TlBiF6 (#148) by DFT (r2SCAN) (remark: doubtful: it relaxed to a cell whose proportions differ from the given one's by over 8%) => atomic volume 17 Å³/atom
Bi3CaSr (#15) by MACE-MPA-0 (machine-learned potential) => atomic volume 35 Å³/atom
Nb5TaN6 (#189) by DFT (r2SCAN) => atomic volume 11 Å³/atom
InAuNi2 (#123) by DFT (LDA) => atomic volume 14 Å³/atom
PtIrW2 (#65) by r²SCAN+SOC => atomic volume 15 Å³/atom
RbAg2YCl6 (R-3) by DFT (LDA) => atomic volume 29 Å³/atom
Li2KRbS2 (#99) by GAM => atomic volume 24 Å³/atom
CdMg2S2Se (R3m), at 8 GPa by DFT (PBEsol) => atomic volume 22 Å³/atom
Na2CsSbSe4 (#121) by DFT (PBEsol) => atomic volume 33 Å³/atom
Mg2SeTe (#166) by DFT (PBEsol) => atomic volume 23 Å³/atom
Au5SiP (P4/mmm) by PET-OMat-S (machine-learned potential) => atomic volume 18 Å³/atom
Al2InN3 (#164) by rev-vdW-DF2 => atomic volume 10 Å³/atom